Within r2SCAN meta-GGA, Cu in an interstitial position in rutile germanium(IV) oxide [P42/mnm] is found to have a r_min(Cu–O), charge state q = +3 of 1.76 Å and a r_min(Cu–O), charge state q = +2 of 1.81 Å.